Computed values

formula & space group & case & functional & result \\
\hline
SiGe$_3$H & - & two-dimensional crystal, Br substituted for the outermost H atoms & GGA-PBEsol & mean nearest-neighbour distance 2.370 Å; thickness between the outermost atoms 15.17 Å; distance from a substituted site to the nearest host atom in the film 2.315 Å \\
(11$\bar{2}$0)-oriented GaInPAs surface & R3m, no. 160 & 6.2 Å slab & GGA-PBE & mean nearest-neighbour distance 2.441 Å; separation of the film's two opposite outermost atomic planes 4.646 Å; minimum nearest-neighbour distance 2.341 Å \\
(10$\bar{1}$0)-oriented Ni$_2$Ge surface & P6$_3$/mmc, no. 194 & 6.9 Å slab & GGA-PBEsol & mean nearest-neighbour distance 2.339 Å; separation of the film's two opposite outermost atomic planes 5.746 Å; minimum nearest-neighbour distance 2.230 Å \\
(010)-oriented AlGa$_2$As$_3$ surface & Cm, no. 8 & 12.1 Å slab & GGA-PBEsol & mean nearest-neighbour distance 2.450 Å; separation of the film's two opposite outermost atomic planes 10.57 Å; minimum nearest-neighbour distance 2.429 Å \\
(110)-oriented chalcopyrite MgSiN$_2$ surface & - & 9.8 Å slab & GGA-PBEsol & mean nearest-neighbour distance 1.799 Å; separation of the film's two opposite outermost atomic planes 8.534 Å; minimum nearest-neighbour distance 1.642 Å \\
GaInSeTe & Cm, no. 8 & two-dimensional crystal, number of layers: 1 & PBE+D3(BJ) & mean nearest-neighbour distance 2.595 Å; thickness between the outermost atoms 5.664 Å; unit-cell parameter a 4.043 Å; lattice constant b 7.014 Å \\
(10$\bar{1}$0)-oriented epsilon-TaN surface & P$\bar{6}$2m, no. 189 & 7.5 Å slab & GGA-PBEsol & mean nearest-neighbour distance 2.078 Å; separation of the film's two opposite outermost atomic planes 5.590 Å; minimum nearest-neighbour distance 2.045 Å \\
Ga$_2$Y & - & film with its surfaces parallel to the (11$\bar{2}$0) planes, ~8 Å thick, outermost Ga replaced by Li & GGA-PBE & mean nearest-neighbour distance 2.727 Å; thickness between the outermost atoms 7.365 Å; distance from a substituted site to the nearest host atom in the film 2.703 Å \\
(110)-oriented Zr$_2$CN surface & P4/mmm, no. 123 & 9.3 Å slab & GGA-PBE & mean nearest-neighbour distance 2.238 Å; separation of the film's two opposite outermost atomic planes 7.064 Å; minimum nearest-neighbour distance 2.138 Å \\
ScGaO3 & R3c & (11-20) surface, 7.7 Å film & GGA-PBEsol & mean nearest-neighbour distance 1.901 Å; separation of the film's two opposite outermost atomic planes 6.799 Å; minimum nearest-neighbour distance 1.812 Å \\
(001)-oriented ZrSi$_2$ surface & Cmcm, no. 63 & 5.5 Å slab & GGA-PBEsol & mean nearest-neighbour distance 2.526 Å; separation of the film's two opposite outermost atomic planes 3.806 Å; minimum nearest-neighbour distance 2.370 Å \\
SnSSe & C2/m & sheet, 2 layers & r²SCAN+D3(BJ) & mean nearest-neighbour distance 2.614 Å; thickness between the outermost atoms 9.319 Å; average interlayer distance d 6.115 Å \\